Computed values

Crystal	Symmetry	Case	Functional	Result
CoGa2	Cmcm	(010) surface, 12.6 Å film	HSE	electron work function 3.86 eV
SrCaNi₃	#156	-	GGA-PBEsol	mean density of states in a window of roughly ±0.2 eV centred on EF 0.867 states/eV per atom; modulus of rigidity (Hill average) 21.24 GPa; Hill-averaged Young's modulus 54.57 GPa; C11 131.1 GPa; C12 42.66 GPa; C13 8.15 GPa
Na₂MnSiSe₄	#81	-	mTASK	computed width of the largest electronic gap close to EF 3.660 eV; computed energy gap between occupied and unoccupied states 3.660 eV
Sc₃Ru₂Pt	#164	Ni-on-Pt substitution (Ni_Pt), 1 in 6	r²SCAN	unit-cell parameter a 4.540 Å; unit-cell parameter c 11.09 Å; average bond length at the dopant site (14 nearest neighbors) 2.948 Å; ΔV_atom/V_atom -0.540 %